CdK₄Cl₆ [R-3c], Cdᵢ (q = 0), 44-atom supercell, referenced to the pure elements by r2SCAN meta-GGA => defect formation energy 2.17 eV
Zr₂PbBaO₆ [R3] by r2SCAN+rVV10 (remark: doubtful: it includes the strain energy of another functional's geometry) => energy of formation -3.18 eV per atom
Pt₂STe₃, nanosheet by DFT (PBEsol) => ionization potential 4.73 eV
InRuLa₃, (10-10)-oriented film, thickness ≈ 13 Å, indices referred to the ordered cell, Lu substituted for the outermost La by HSE06 hybrid DFT => work function 3.17 eV
Cu₇Ag₂ [P-31m], (11-20) face, 9.1 Å thin film by BEEF-vdW => density of states within about 0.2 eV of the Fermi level 0.306 states/eV per atom
GaFeGe [Fddd] by DFT (PBEsol) => net moment 0.36 μB per atom
TiCaO₃ [R-3], (10-11) face, 17.4 Å thin film by HSE06 hybrid DFT => calculated band gap 5.01 eV [expt.: bulk TiCaO3 (Pnma): band gap = 3.5 eV (approximate value)]
Ga₂Zn₂Pt₂Mg [R-3m], Al_{Pt}, substituted fraction x = 1/8 by r2SCAN+rVV10 => density of states within about 0.4 eV of the Fermi level 0.270 states/eV per atom
VCrMnSi [F-43m], (110) surface, 4.0 Å film by r2SCAN meta-GGA (remark: doubtful) => net moment 0.93 μB per atom
Heusler SnNiRh₂, (110) face, 6.5 Å thin film by HSE06 hybrid DFT => density of states within about 0.2 eV of the Fermi level 0.213 states/eV per atom, spin polarisation near the Fermi level 44.49 %, largest spin moment on one atom 1.379 μB
Pd₆Y₂P₃ [P31m], S_{P}, substituted fraction x = 1/9 by r2SCAN-L => density of states within about 0.4 eV of the Fermi level 0.454 states/eV per atom
rock-salt TaC by vdW-DF2 => density of states within about 0.4 eV of the Fermi level 0.347 states/eV per atom